Computed values

According to r²SCAN, interstitial C at the NiAl(110)/N-terminated wurtzite AlN(000-1) coincidence interface (one solute atom per 0.93 nm², matched at 8:11 surface cells, rotated by 12.4°, AlN strained by 3.7% and -2.7%) (remark: not checked against measurements; an idealized interface, with no sites tried inside the AlN; the conductor would break within itself first) has a bulk-to-free-surface segregation energy of an interstitial solute, bulk NiAl to NiAl fracture surface (negative ⇒ segregation favoured) of -1.90 eV.